Calculated properties

According to DFT-r2SCAN, Y3Cu2In9 (Immm) has an elastic constant (C11) of 118 GPa, an elastic constant (C12) of 59.3 GPa, an elastic constant (C13) of 40.3 GPa, an elastic constant (C22) of 93.5 GPa, an elastic constant (C23) of 39.8 GPa and an elastic constant (C33) of 115 GPa. According to DFT-r2SCAN, Ga2 Y5 Zn1 (I4/mcm) has an elastic constant (C11) of 98.2 GPa, an elastic constant (C12) of 43.8 GPa, an elastic constant (C13) of 39.6 GPa, an elastic constant (C33) of 86.0 GPa, an elastic constant (C44) of 35.8 GPa and an elastic constant (C66) of 48.7 GPa. At the DFT-r2SCAN level, O2 S1 Sc1 Y1 (P21/m) shows an elastic constant (C46) of -12.1 GPa. According to DFT-r2SCAN, Al1 C1 N1 Zr3 (P-3m1) has an elastic constant (C11) of 319 GPa, an elastic constant (C12) of 80.2 GPa, an elastic constant (C13) of 95.0 GPa, an elastic constant (C33) of 273 GPa, an elastic constant (C44) of 117 GPa and an elastic constant (C14) of 2.6 GPa. At the DFT-r2SCAN level, Rh3AgZn4 (P4/mmm) shows an elastic constant (C11) of 288 GPa, an elastic constant (C12) of 88.8 GPa, an elastic constant (C13) of 141 GPa, an elastic constant (C33) of 228 GPa, an elastic constant (C44) of 97.4 GPa and an elastic constant (C66) of 50.1 GPa. According to DFT-r2SCAN, Y2FeIr2 (Immm) has an elastic constant (C11) of 200 GPa, an elastic constant (C12) of 128 GPa, an elastic constant (C13) of 90.8 GPa, an elastic constant (C22) of 214 GPa, an elastic constant (C23) of 82.6 GPa and an elastic constant (C33) of 198 GPa. At the r²SCAN+rVV10 level, Ba3 La1 Te6 Y2 (C2/m) shows an elastic constant (C11) of 78.3 GPa, an elastic constant (C12) of 23.1 GPa, an elastic constant (C13) of 37.4 GPa, an elastic constant (C22) of 78.9 GPa, an elastic constant (C23) of 37.6 GPa and an elastic constant (C33) of 70.4 GPa. According to r²SCAN+U, Ba1 Co1 O6 Rh1 (P1) has an elastic constant (C44) of 35.9 GPa, an elastic constant (C55) of 33.8 GPa, an elastic constant (C66) of 50.5 GPa, an elastic constant (C14) of -0.4 GPa, an elastic constant (C15) of 17.6 GPa and an elastic constant (C16) of 5.7 GPa. At the DFT-r2SCAN level, FePt5Bi (P4/mmm) shows an elastic constant (C11) of 234 GPa, an elastic constant (C12) of 151 GPa, an elastic constant (C13) of 142 GPa, an elastic constant (C33) of 215 GPa, an elastic constant (C44) of 46.4 GPa and an elastic constant (C66) of 104 GPa. According to DFT-r2SCAN, IrO2 (Pa-3) has an elastic constant (C11) of 500 GPa, an elastic constant (C12) of 233 GPa and an elastic constant (C44) of 178 GPa. According to DFT-r2SCAN, Ni12IrGe3 (P4/mmm) has an elastic constant (C11) of 304 GPa, an elastic constant (C12) of 172 GPa, an elastic constant (C13) of 173 GPa, an elastic constant (C33) of 306 GPa, an elastic constant (C44) of 110 GPa and an elastic constant (C66) of 117 GPa. At the r²SCAN+rVV10 level, C18H20Cl6N2Si2 (P-1) shows an elastic constant (C44) of 7.9 GPa, an elastic constant (C55) of 9.2 GPa, an elastic constant (C66) of 6.4 GPa, an elastic constant (C14) of -3.3 GPa, an elastic constant (C15) of 1.2 GPa and an elastic constant (C16) of -0.3 GPa. At the r²SCAN+rVV10 level, Au1 Cs1 Te3 (C2/c) shows an elastic constant (C46) of 3.2 GPa. At the DFT-r2SCAN level, Ni1 Ru6 Ta5 (Immm) shows an elastic constant (C44) of 111 GPa, an elastic constant (C55) of 111 GPa and an elastic constant (C66) of 105 GPa. At the DFT-r2SCAN level, Co3 La8 Pt1 (P1) shows an elastic constant (C24) of 2.7 GPa, an elastic constant (C25) of -1.2 GPa, an elastic constant (C26) of 1.2 GPa, an elastic constant (C34) of -4.1 GPa, an elastic constant (C35) of 10.1 GPa and an elastic constant (C36) of -4.0 GPa. According to r²SCAN+rVV10, Sb4 Te3 (R-3m) has an elastic constant (C11) of 82.8 GPa, an elastic constant (C12) of 23.3 GPa, an elastic constant (C13) of 23.2 GPa, an elastic constant (C33) of 32.5 GPa, an elastic constant (C44) of 31.2 GPa and an elastic constant (C14) of 17.1 GPa. According to DFT-r2SCAN, Hf2 N2 O1 (P1) has an elastic constant (C44) of 110 GPa, an elastic constant (C55) of 106 GPa, an elastic constant (C66) of 106 GPa, an elastic constant (C14) of -0.8 GPa, an elastic constant (C15) of 0.3 GPa and an elastic constant (C16) of 0.2 GPa. At the r²SCAN+rVV10 level, C5H11Cl3GaN (P-1) shows an elastic constant (C45) of 1.2 GPa, an elastic constant (C46) of 0.1 GPa and an elastic constant (C56) of -0.2 GPa. At the DFT-r2SCAN level, K2MgMo2O8·2H2O (P-1) shows an elastic constant (C44) of 14.5 GPa, an elastic constant (C55) of 15.5 GPa, an elastic constant (C66) of 20.4 GPa, an elastic constant (C14) of 4.8 GPa, an elastic constant (C15) of 0.8 GPa and an elastic constant (C16) of -9.5 GPa. At the DFT-r2SCAN level, ordered RuSe0.5S1.5 (P21) shows an elastic constant (C46) of 1.7 GPa. According to DFT-r2SCAN, ordered ScSe0.25S0.75 (Cmmm) has an elastic constant (C44) of 33.8 GPa, an elastic constant (C55) of 98.3 GPa and an elastic constant (C66) of 38.7 GPa. According to r²SCAN+rVV10, CH6CaN2O10Re2 (P-1) has an elastic constant (C24) of 3.1 GPa, an elastic constant (C25) of 0.9 GPa, an elastic constant (C26) of 1.8 GPa, an elastic constant (C34) of 17.7 GPa, an elastic constant (C35) of 6.6 GPa and an elastic constant (C36) of 1.4 GPa. According to DFT-r2SCAN, Ge1 Mg1 Pt2 (Cmcm) has an elastic constant (C44) of 64.0 GPa, an elastic constant (C55) of 36.2 GPa and an elastic constant (C66) of 54.5 GPa. At the DFT-r2SCAN level, Ge6 Rh7 Zr4 (Im-3m) shows an elastic constant (C11) of 295 GPa, an elastic constant (C12) of 135 GPa and an elastic constant (C44) of 108 GPa.